Ba$_3$P$_2$S$_8$ (#166) by HLE16 => hole effective mass m$_h$* harmonically averaged over directions 1.777 m₀
InGa5ScN7 (R3m) by SCAN => theoretical min. direct gap 1.307 eV
YPtPdIn (F-43m) by BEEF-vdW (remark: without LO-TO splitting) => highest-frequency Γ mode without LO–TO splitting 166 cm^-1
BaNi$_2$Ge$_2$O$_7$ (#139) by SevenNet-0 (machine-learned potential) (remark: not the ground state) => mean atomic volume 11 Å3/atom